r2SCAN on HSE06 geometries predicts that Mg on Hf's site next to W on Hf's site in monoclinic HfO2 in P21/c (charge -1, spin 1/2, about C1 symmetry, nucleus: Hf with 7 O at 2.04 to 2.23 Å, 3.42 Å from the atom with the most spin) (remark: hardly checked against measurements for such a metal; the isotropic part lacks core polarization) has an isotropic hyperfine coupling constant of ¹⁷⁷Hf of 22.7 MHz and a dipolar ¹⁷⁷Hf hyperfine coupling constant T (A∥ = a_iso + 2T) of 0.75 MHz.